Calculated properties

low-cristobalite SiO2(101) (single-silanol coverage: 4.9 nm⁻²), band of the skeletal bend at CH bonded to two C and Hf (the lower in wavenumber of 2 such; 2 modes per cell) at the reacting site before the step O-Hf(C5H5)(NMe2)(OH)* + H2O → O-Hf(C5H5)(OH)2* + HNMe2 (earlier: HfCp(NMe2)3 binds at O-H and loses NMe2 as HNMe2, then H2O replaces the grafted group's NMe2 with OH, releasing HNMe2), lateral cell size 1.6 nm² by r2SCAN+rVV10 (remark: not checked against measurements) -> IR band intensity per simulation cell (electric field along the surface normal) 1.1 km/mol
β-Si3N4(0001) with 6.0 NH2 and 6.0 NH per nm², band of the rock of NH2 bonded to Hf and Si (mixed with the Si-N stretch of NH2 bonded to Hf and Si; one mode per cell) at the reacting site before the step N-HfCl2(NH2)* + NH3 → N-HfCl(NH2)2* + HCl (earlier: HfCl4 binds at N-H and loses Cl as HCl, then NH3 replaces the grafted group's Cl with NH2, releasing HCl), 1.5 nm² cell by rev-vdW-DF2 (remark: not checked against measurements) -> IR band intensity per simulation cell (electric field along the surface normal) 3.9 km/mol